Simulation summary

Q: What does PBEsol+D3(BJ) give for AlInTe3 [P21/c, No. 14]?
A: The theoretical bandgap is 0.8 eV.

Q: What does HSE06 hybrid DFT give for the (100) Ga2Mg5Ba surface [Immm, No. 71] (11.2 Å slab)?
A: The theoretical bandgap is 0.0 eV.

Task: estimate the HSE06 hybrid DFT result for the (010) ordered Ga0.5Al0.5P0.5Sb0.5 surface [Cm, No. 8] (10.2 Å slab).
Answer: theoretical bandgap 1.4 eV

Q: What does HSE06 hybrid DFT give for the (11-20) ZrHf3N3 surface [R3m, No. 160] (4.8 Å slab)?
A: The theoretical bandgap is 0.0 eV.

Task: estimate the HSE06 hybrid DFT result for ordered Mg0.25Cd0.625Hg0.125S [Fmm2, No. 42].
Answer: theoretical bandgap 2.3 eV

Q: What does r2SCAN meta-GGA give for a slab cut parallel to the (11-20) plane of gadolinium diboride (thickness of about 8 Å, with substitution of the outermost Gd by Hf)?
A: The theoretical bandgap is 0.0 eV.

Q: What does HSE12 give for the (100) AlGaBaTe4 surface [P4/nbm, No. 125] (12.6 Å slab)?
A: The theoretical bandgap is 2.4 eV.

Q: What does HISS give for ordered InGa0.5Al0.5Se3 [C2/c, No. 15]?
A: The theoretical bandgap is 1.8 eV.

Q: What does HSEsol give for a slab cut parallel to the (0001) plane of lanthanum(III) bromide (thickness of about 11 Å, with substitution of the outermost Br by Cl)?
A: The theoretical bandgap is 4.4 eV.

Task: estimate the r2SCAN+D3(BJ) result for the (001) pseudobrookite-type TiSc2O5 surface (10.0 Å slab).
Answer: theoretical bandgap 3.9 eV

Q: What does HSE06 hybrid DFT give for the (110) AgMg3Sr4 surface [P4/mmm, No. 123] (5.7 Å slab)?
A: The theoretical bandgap is 0.0 eV.

Q: What does r2SCAN meta-GGA give for the (10-11) Al4Cu2Fe surface [R-3m, No. 166] (10.5 Å slab)?
A: The theoretical bandgap is 0.0 eV.

Q: What does HSE06 hybrid DFT give for Y5GeTe4 [I4/m, No. 87]?
A: The theoretical bandgap is 0.0 eV.

Q: What does HSE06 hybrid DFT give for Ba2Sn2S3O3 [Fmmm]?
A: The theoretical bandgap is 0.0 eV.

Task: estimate the HSE06 hybrid DFT result for Sn2Ti3N5 [C2/m, No. 12].
Answer: theoretical bandgap 0.0 eV

Task: estimate the HSE06 hybrid DFT result for the (110) Na2KP surface [Fm-3m, No. 225] (10.1 Å slab).
Answer: theoretical bandgap 0.7 eV

Task: estimate the HSE12 result for the (100) Ag3PSe4 surface [Pmn21, No. 31] (3.9 Å slab).
Answer: theoretical bandgap 2.5 eV

Task: estimate the HSE12 result for the (11-20) BiKTe2 surface [R-3m, No. 166] (6.8 Å slab).
Answer: theoretical bandgap 1.3 eV

Q: What does HSE12s give for the (001) Zn4Cu2Y3 surface [C2/m, No. 12] (15.1 Å slab)?
A: The theoretical bandgap is 0.0 eV.

Q: What does HSE06 hybrid DFT give for the (11-20) CuNiSr2 surface [R3m, No. 160] (4.2 Å slab)?
A: The theoretical bandgap is 0.0 eV.

Q: What does HSE06 hybrid DFT give for the (010) surface of FrCuAs [C2/m] (4.1 Å film) (remark: doubtful)?
A: The theoretical bandgap is 0.4 eV.

Q: What does HSE06+D3 give for a 2D form of lutetium oxide bromide [R-3m, No. 166] (1L nanosheet)?
A: The theoretical bandgap is 5.2 eV.

Q: What does HSEsol give for the (10-10) Fe6SiGe2 surface [P-62m, No. 189] (11.2 Å slab)?
A: The theoretical bandgap is 0.0 eV.

Q: What does r2SCAN+D3(BJ)-ATM give for the (110) CuRuNb surface [I4mm, No. 107] (6.8 Å slab)?
A: The theoretical bandgap is 0.0 eV.